Formula, Symmetry, System, Method, Remark, Result
alpha-quartz silicon dioxide, "P3₂21, #154", "fluorine–vacancy defect pair (F_O–V_O), charge 0, spin 1/2, about C1 symmetry, nucleus: O with 2 Si at 1.61 Å, 3.47 Å from the atom with the most spin", DFT-HSE06, -, principal component of A(¹⁷O) with the smallest absolute value -8.35 MHz; ¹⁷O HFC principal value Aii (second largest in magnitude) -8.41 MHz; ¹⁷O principal hyperfine coupling constant (largest in magnitude) -17.2 MHz; core-polarization contribution to the ¹⁷O isotropic hyperfine coupling constant 2.04 MHz
amorphous InGaZnO₄ cooled from the melt at 270 K/ps, -, "O atom (bonded to 1 In, 1 Ga and 1 Zn; 2.71 Å from the defect) at interstitial H (charge +1; as a hydroxyl; nearest metals Zn at 2.4 Å, Zn at 2.5 Å, Ga at 2.6 Å, In at 2.8 Å and Zn at 2.8 Å)", LAK on r²SCAN geometries, such values missed their lab check; a learned potential made the glass; includes a lasting rearrangement of the glass, C_Q(¹⁷O) 4.26 MHz
2-atom Bi nucleus on H-terminated Si(111) (1 H per top Si), -, "lowest-energy structure found, unreacted with the surface", DFT-PBEsol, the same calculation in r2SCAN+rVV10 missed its lab check, binding energy per atom relative to free atoms (positive = bound) 1.60 eV
the gas-phase reaction GeH3(OMe) → GeH3 + OMe, -, -, a collision-limit estimate on ωB97M-V//PBE0-D3(BJ), not checked against measurements, log₁₀ of the upper-bound high-pressure-limit rate coefficient in s⁻¹ at 200 °C -21.0; log₁₀ of the upper-bound high-pressure-limit rate coefficient in s⁻¹ at 300 °C -14.2; log₁₀ of the upper-bound high-pressure-limit rate coefficient in s⁻¹ at 400 °C -9.4
B-tantala, -, platinum at an interstitial site (Ptᵢ), r²SCAN with HSE06 band edges, "not converged with the cell's size; a lower state may be missing; spin-orbit coupling matters here, and is left out; less sure for a partly filled d or f shell; an unsure finite-size correction; the carriers may be the host's own; a charge may not be stable; the host's gap is unsure", (6+/5+) defect level above the top of the valence band 0.35 eV; (6+/5+) defect level below the bottom of the conduction band 4.39 eV
monoclinic hafnia, -, "tin–oxygen defect pair (Sn_Hf–Oᵢ), q = -2", DFT-r2SCAN, "such values missed their lab check, which had only other elements; the frozen core may make Hf's shifts 10 to 20% too large", "Hf 4f XPS binding energy shift from the pristine host (initial-state approximation, one atom 2.1 Å away from the defect center) -0.27 eV; Hf 4f XPS binding energy shift from the pristine host (initial-state approximation, one atom 2.3 Å away from the defect center) -0.57 eV; Hf 4f XPS binding energy shift from the pristine host (initial-state approximation, one atom 3.7 Å away from the defect center) -0.42 eV"
process VOCl(g) + e⁻ → VO(g) + Cl⁺(g) + 2e⁻, -, -, B2GP-PLYP-D3(BJ)//ωB97X-D3(BJ), not checked against measurements, thermochemical onset at 0 K 17.32 eV
diffusion of the O self-interstitial along the (110) twin boundary in monoclinic ZrO2, -, charge -2, DFT-r2SCAN, not checked against measurements; no finite-size charge correction; the two grains differ in potential, "Em along [001] 0.44 eV; Ea for in-plane migration perpendicular to [001] 0.95 eV; migration barrier along the easiest direction, referenced to bulk 0.24 eV"
TiCl₄ adsorbate on the clean (111) surface of rhodium, -, "coverage 1.01 × 10¹⁴ cm⁻², molecular state", vdW-DF2, -, minimum Ti-Rh distance between adsorbate Ti and surface Rh 2.20 angstrom
gaseous AlO(OH), -, name: hydroxooxoaluminium, B2GP-PLYP-D3(BJ)//ωB97X-D3(BJ), not checked against measurements, vertical IE 10.04 eV; adiabatic ionisation potential (AIP) 9.75 eV; EA_v 0.72 eV; adiabatic EA 1.18 eV; VDE (anion) 2.00 eV
gas-phase dissociative electron attachment e⁻ + AlCl2(NHtBu) → AlCl2⁻ + NHtBu, -, -, PBE0-D3(BJ)//ωB97X-D3(BJ), not checked against measurements, thermochemical onset at 0 K 1.86 eV
"first TS of the aqueous In(OH)F(H₂O)-NHIn(OH)₂(H₂O) + HF reaction (In-N bond breaking, cluster model of InN)", -, "3 further explicit waters, etchant at 1 mol/L, a path on which the metal first binds the new group; at this point: In-F forms and In-O breaks", B3LYP-D4/C-PCM, -, "In(central)–N(leaving) bond length 2.175 angstrom; abs(ν_imag) 116 cm⁻¹; r(In–F, forming) 2.603 angstrom; angle between the incoming and leaving groups at the reaction center 85 degrees"
"amorphous MoO₃, OH coverage 4.1 nm⁻² (native MoOx model)", -, "pyridine adsorbed, A = 1.46 nm² per cell", transition-state theory on optB88-vdW//r²SCAN+rVV10, not checked against measurements; one patch of a glass that a learned potential made, Arrhenius desorption activation energy of the intact molecule at 250 °C 0.85 eV; log10 of the molecular desorption rate constant in s⁻¹ at 150 °C 7.3; log10 of the molecular desorption rate constant in s⁻¹ at 250 °C 9.2; log10 of the molecular desorption rate constant in s⁻¹ at 350 °C 10.6; log10 of the molecular desorption rate constant in s⁻¹ at 450 °C 11.5
an O vacancy in amorphous In-Ga-Zn oxide (In:Ga:Zn = 10:1:1), -, mean over samples, r²SCAN + transition-state theory, a learned potential made the glass; not checked against measurements, "lg(D / cm² s⁻¹) at 100 °C, Fermi level at EC, with trapping at charge 0 -18.1; lg(D / cm² s⁻¹) at 200 °C, Fermi level at EC, with trapping at charge 0 -14.8; lg(D / cm² s⁻¹) at 300 °C, Fermi level at EC, with trapping at charge 0 -12.6; lg(D / cm² s⁻¹) at 400 °C, Fermi level at EC, with trapping at charge 0 -11.1"
Mo(110) with adsorbed SiF₃, -, -, rev-vdW-DF2, this method missed its lab check, formation energy w.r.t. HF(g) + SiH₄(g) + H₂(g) -5.04 eV
N₂ adsorbed on Ru(0001) precovered with 1 ML H in fcc hollows, -, "coverage 0.99 × 10¹⁴ cm⁻², molecular state", rev-vdW-DF2, not checked against measurements, "adsorption energy, defined as E(adsorbate/surface) − E(surface) − E(free adsorbate) -0.09 eV"